compound; symmetry; method; ΔHf [eV/atom]
Ag2BiPO6; C2/m; r2SCAN; -1.23
ordered In0.8Al0.2P0.6As0.4; I-4m2; AM05; -0.25
Ti2ScN; R-3m; PBEsol; -0.97
SrCd2As2; P-3m1; MACE-MPA-0 (machine-learned potential); -0.64